{"compound": "RhAl", "space_group": "Pm-3m", "system": "Cl trapped at a vacancy of Al, Cl next to 8 Rh and 6 Al", "method": "r2SCAN meta-GGA", "Bader charge on Cl [e]": -0.54, "Cl Bader volume [Å^3]": 14.5}
{"compound": "a-InGaZnO4 (cooling rate 3 K/ps)", "system": "In atom (bonded to 5 O; 3.41 Å from the defect) at an O vacancy (charge +2; the missing O was bonded to 1 In and 2 Ga; nearest metals Ga at 2.4 Å, Zn at 2.7 Å, Ga at 2.7 Å, In at 2.8 Å and Zn at 2.8 Å)", "method": "HSE06 on r2SCAN geometries", "remark": "such values missed their lab check, which had only other elements; a learned potential made the glass", "C_Q(¹¹⁵In) [MHz]": 116}
{"compound": "aluminium nitride (AlN)", "space_group": "P6_3mc", "system": "Mg replacing Al at the I_1 fault, (0001) plane,, charge state -1", "method": "PBEsol on rescaled r2SCAN geometries (VASP)", "remark": "not checked against measurements; uncertain by about 0.01 eV from the potential step across the fault", "dopant segregation energy at the site closest to the fault plane, taken from the side of the polar fault with the lower dopant energy, negative values meaning segregation is favored [eV]": 0.198, "dopant segregation energy at the most favorable site near the fault, taken from the side of the polar fault with the lower dopant energy, negative values meaning segregation is favored [eV]": 0.000}
{"compound": "amorphous In-Ga-Zn-O (In:Ga:Zn = 2:1:2)", "system": "O atom (bonded to 1 In, 1 Ga and 1 Zn; 3.59 Å from the defect) at interstitial H (charge +1; as a hydroxyl; nearest metals In at 2.5 Å, In at 2.7 Å, In at 2.8 Å, Zn at 2.8 Å and In at 2.9 Å)", "method": "LAK on r2SCAN geometries", "remark": "such values missed their lab check; a learned potential made the glass; includes a lasting rearrangement of the glass", "¹⁷O quadrupole coupling C_Q (eQV_zz/h) [MHz]": 4.46}
{"compound": "a free-standing (112) film of 8 cation layers cut from tetragonal (P42/nmc) Hf0.5Zr0.5O2", "system": "indexed on a 3.6 × 3.6 × 5.2 Å cell, Hf and Zr in alternate planes, 2×1 cell, bare", "method": "r2SCAN+rVV10", "remark": "not checked against measurements; it may have no barrier to the lower form; only metastable", "mean effective coordination number CN_eff for cation plane 1 from the top surface and its counterpart from the bottom surface": 5.3, "mean effective coordination number CN_eff for cation plane 2 from the top surface and its counterpart from the bottom surface": 6.1, "mean effective coordination number CN_eff for cation plane 3 from the top surface and its counterpart from the bottom surface": 7.05, "mean effective coordination number CN_eff for cation plane 4 from the top surface and its counterpart from the bottom surface": 6.6}
{"compound": "formation of Si(OH)3(ONH2) and SiH3(NH2) from NH2OH and Si(OH)3(NHSiH3) in aqueous solution", "system": "1 M undissociated species in pure water, implicit solvent only", "method": "ωB97M-V/SMD//B3LYP-D4", "remark": "checked against only a few measurements", "Δ_rG(25 °C) [kJ mol⁻¹]": -23.4, "electronic reaction energy [kJ mol⁻¹]": -19.0}
{"compound": "C15 Bi2Rb", "system": "r²SCAN geometry", "method": "PBEsol + Boltzmann transport with a constant mean free path", "remark": "not checked against measurements; without dispersion, so weakly bound layers or chains may lie too far apart", "transverse Lorentz-force magnetoresistance Δρ/ρ (mean over three axes, B × MFP = 100 T nm) [%]": 3.4, "transverse Lorentz-force magnetoresistance Δρ/ρ (mean over three axes, B × MFP = 1000 T nm) [%]": 79, "orbital Δρ/ρ (B ∥ I, three-axis average, Bℓ = 100 T nm) [%]": 2.3, "orbital Δρ/ρ (B ∥ I, three-axis average, Bℓ = 1000 T nm) [%]": 45}
{"compound": "SiCl2SiCl3/MoSi2(110) (tetragonal phase, Mo/Si-terminated)", "method": "rev-vdW-DF2", "remark": "this method missed its lab check", "energy of formation from HCl(g), SiH4(g) and H2(g) [eV]": -6.29}
{"compound": "wurtzite Al0.67Sc0.33N with oxygen substituted on 6.25% of anion sites and a compensating cation-vacancy concentration of 2.08% of cation sites", "system": "zero pressure, one Al31Sc16N45O3 SQS", "method": "DFT-LDA", "c-axis longitudinal acoustic velocity with piezoelectric stiffening [km s⁻¹]": 8.40}
{"compound": "Al(CH3)* + H* → Al* + CH4* on the Rh(211) surface", "method": "rev-vdW-DF2", "remark": "this method puts whole depositions too far uphill", "surface reaction energy ΔE, each adsorbate in its own cell [eV]": 0.18}
{"compound": "B at the (310)[001] Σ5 STGB of bcc Mo", "system": "at interstitial sites, 3.19 atoms nm⁻² of solute", "method": "LAK + Landauer transport", "remark": "the same calculation in r2SCAN missed its lab check on pure metals' clean boundaries; the solute changed the boundary's structure", "excess specific resistance relative to the clean boundary [fΩ m²]": 0.298, "area-specific resistance [fΩ m²]": 1.00, "average reflection probability R [%]": 54.2, "specific Landauer conductance (per unit area) [×10¹⁵ S/m²]": 0.5420}
{"compound": "F-doped amorphous Ga-Zn-O (one F_O, Ga:Zn = 1:5)", "system": "original O-site coordination: 1 Ga + 3 Zn at 1.82, 1.96, 2.02 and 2.38 Å, respectively", "method": "HSE06 hybrid DFT", "remark": "a learned potential made the glass; not checked against measurements; one site in one model", "ΔE_rxn of O vacancy filling (½F2 reference, charge 0 → +1, E_F = E_C, negative when favored) [eV]": -3.73, "ΔE_rxn of O vacancy filling (½F2 reference, charge +2 → +1, E_F = E_C, negative when favored) [eV]": -5.23}
{"compound": "bare W(110)", "system": "reaction [C2H6N]* + Ru(EtCp)2 → EtCp* + [C2H6N]Ru(EtCp) (Ru(EtCp)2 = bis(ethylcyclopentadienyl)ruthenium) at a full inhibitor layer of bis(dimethylamino)dimethylsilane (bound by SiMe2(NMe2)2 → SiC4H12N* + C2H6N*; 1.3 per nm²), 1.48 nm² cell, gas at 10 Pa", "method": "transition-state theory on optB88-vdW//r2SCAN+rVV10", "remark": "not checked against measurements; from a constrained structure, not a true saddle; with estimated vibrations", "log10 of the rate constant from the adsorbed state in s⁻¹ at 250 °C": -30.6}
{"compound": "production of CH3⁻ plus CH2F by dissociative attachment of a free electron to vapor-phase C2H5F", "system": "parent molecule: fluoroethane", "method": "PBE0-D3(BJ)//ωB97X-D3(BJ)", "remark": "not checked against measurements", "thermochemical threshold E_th(0 K) [eV]": 3.90}
{"compound": "pristine C54-TiSi2(001)", "system": "HfCl4 adsorbed on a full inhibitor layer of pyridine (bound by pyridine → C5H4N* + H*; 3.8 per nm²), less one molecule per cell,, 1.57 nm² supercell", "method": "rev-vdW-DF2//r2SCAN+rVV10", "remark": "not checked against measurements; the slab has a lower form", "molecular ΔE_ads (negative for binding) [eV]": -0.93}
{"compound": "Mg2Ni3P", "space_group": "R-3m", "method": "RPBE", "remark": "not checked against measurements", "electron-phonon coupling constant λ": 0.363, "a-axis transport EPC constant": 0.375, "transport electron-phonon coupling constant λ_tr along c": 0.460, "ω_log [meV]": 20.9}
{"compound": "reaction Me-amd* → CH3NC(CH3)NCH2* + H* on Al-terminated RuAl(100)", "system": "Me-amd: N,N'-dimethylacetamidinate", "method": "optB88-vdW//rev-vdW-DF2", "remark": "the same calculation in rev-vdW-DF2 missed its lab check", "intrinsic activation energy of the surface step, from the adsorbed reactant [eV]": 1.67}
{"compound": "insertion reaction SiH4 + GeH2 → GeH3SiH3 in the gas phase", "method": "ωB97X-D3(BJ)", "separation in the product of the silicon and hydrogen atoms whose bond was cleaved [Å]": 3.24, "MBO of the broken Si–H bond in the product": 0.00, "length of the new silicon–germanium bond in the reaction product [Å]": 2.36, "product Mayer bond order for the newly created Si–Ge bond": 0.96, "length of the new germanium–hydrogen bond in the reaction product [Å]": 1.54, "product Mayer bond order for the newly created Ge–H bond": 0.96}
{"compound": "amorphous Al2O3 with 7.2 OH per 100 Å² of surface", "system": "reaction PH3 → PH2* + H*, 1.11 nm² supercell", "method": "optB88-vdW//r2SCAN+rVV10", "remark": "r2SCAN+rVV10 missed its lab check on barriers; one patch of a glass that a learned potential made; the slab has a lower form", "transition-state energy relative to the separated reactants [eV]": 1.77}
{"compound": "isolated neutral Cr–Xe diatomic system", "system": "head-on approach along the lowest potential curve found, at the stated c.m. energy", "method": "scalar-relativistic Hartree-Fock", "remark": "not checked against measurements", "turning-point distance for a collision energy of 1 eV [Å]": 2.576, "turning-point distance for a collision energy of 3 eV [Å]": 2.187, "turning-point distance for a collision energy of 10 eV [Å]": 1.821, "turning-point distance for a collision energy of 30 eV [Å]": 1.498, "turning-point distance for a collision energy of 100 eV [Å]": 1.159, "turning-point distance for a collision energy of 300 eV [Å]": 0.883}
{"compound": "near-interface C_O in a-SiO2/a-InGaZnO4 (model 2)", "system": "distance from interface 1 into the amorphous InGaZnO4: 2.0 Å", "method": "HISS", "remark": "one site in one model; the glass itself may hold the carrier; includes a wider rearrangement of the stack; the same calculation in HSE06 missed its lab check", "defect level (+1/0) above E_V of a-InGaZnO4 [eV]": 3.41}
{"compound": "octafluorocyclobutane adsorbed on amorphous Si3N4 with 4.3 NH2 and 4.3 NH per nm²", "system": "undissociated, 0.86 molecules/nm²", "method": "RPBE-D3//r2SCAN+rVV10", "remark": "not checked against measurements; one small patch, and a learned potential made the glass; the surface is metastable, as it has a lower form", "E_ad (negative values indicate attraction to the surface) [eV]": -0.33}
{"compound": "substitutional Mg_Zr defect at the (010) 180° domain wall of Pca2_1 ZrO2", "system": "defect of charge -2 at (0, 0, 0) in paraelectric parent coordinates, one per 54 Å² of Pbca-like wall, tetragonal pattern inverted, polar layers unshifted, oxygen traversing the cation plane as the wall advances", "method": "HSE06 on r2SCAN+rVV10 geometries", "remark": "not checked against measurements", "DW migration barrier, defect-free, same wall area [eV]": 0.768}
{"compound": "gas-phase reaction Y(triaz)3 → Y(triaz)2 + triaz", "system": "triaz: 1,3-diisopropyltriazenido", "method": "ωB97M-V//PBE0-D3(BJ)", "remark": "not checked against measurements; the functionals disagree widely", "reaction enthalpy for bond cleavage at 298 K [kJ mol⁻¹]": 507.1, "Gibbs free energy of reaction at 298 K and 1 bar [kJ mol⁻¹]": 430, "Gibbs free energy of reaction at 500 K and 1 bar [kJ mol⁻¹]": 374, "Gibbs free energy of reaction at 700 K and 1 bar [kJ mol⁻¹]": 317}